DFT results

Ag6TcF12 (space group R-3) | r²SCAN | formation energy: -1.6 eV/atom
monoclinic Co32Ge8HSi24 (space group Cm), no spin | r²SCAN | formation energy: -0.3 eV/atom
rhombohedral N8Sc3ZnZr5 (space group R3m), no spin | r²SCAN | formation energy: -1.5 eV/atom
TaNbB (space group Cmcm) | r²SCAN | formation energy: -0.6 eV/atom
cubic Ge26PbTe27 (space group Fm-3m) | HSEsol | formation energy: -0.1 eV/atom
Sr20BiAu7O32 (space group Fmm2), no spin | r2SCANh | formation energy: -2.2 eV/atom
Sc5HfN5 (space group Cm) | r²SCAN | formation energy: -2.0 eV/atom
hexagonal CaCu5 (space group P6/mmm) | r²SCAN | formation energy: -0.1 eV/atom
monoclinic HfMo7S16 (space group Cm) | r2SCAN+D4 | formation energy: -1.0 eV/atom
Sc5As4Te (space group Immm) | r2SCAN+rVV10 | formation energy: -1.6 eV/atom
As16S17 (space group P2) | r2SCAN+rVV10 | formation energy: -0.1 eV/atom
tetragonal Au2Ga2Sr (space group P4/nmm) | r²SCAN | formation energy: -0.6 eV/atom
cubic AsCu3 (space group Pm-3m) | r²SCAN | formation energy: 0.0 eV/atom; vs observed: AsCu3 (phase not stated): formation enthalpy -2.8 kcal/mol (298 K)
cubic Ga16Hf6Rh7 (space group Fm-3m) | r²SCAN | formation energy: -0.6 eV/atom
rhombohedral CN4Zr5 (space group R-3m) | r²SCAN | formation energy: -1.8 eV/atom
orthorhombic CoSc2Zr (space group Cmcm) | r²SCAN | formation energy: -0.1 eV/atom
beta-F4Hf | r²SCAN | formation energy: -4.1 eV/atom; vs observed: formation enthalpy -461.4 kcal/mol (monoclinic, 298 K)
tetragonal F48Hf7RuSn8 (space group I4/mmm) | r2SCAN0 | formation energy: -3.3 eV/atom
triclinic Ga7Nd8NiO24 (space group P-1) | r2SCAN+U | formation energy: -2.9 eV/atom
CuAu-ordered GaInSb2 | r2SCAN+rVV10 | formation energy: -0.2 eV/atom
rhombohedral CaCs4I6 (space group R-3c) | r2SCAN+rVV10 | formation energy: -1.8 eV/atom
orthorhombic AsSY (space group Pnma) | r2SCAN+rVV10 | formation energy: -1.8 eV/atom
monoclinic Al7Mg5O16 (space group P2/m) | r²SCAN | formation energy: -3.1 eV/atom
damiaoite (In2Pt) | r²SCAN | formation energy: -0.6 eV/atom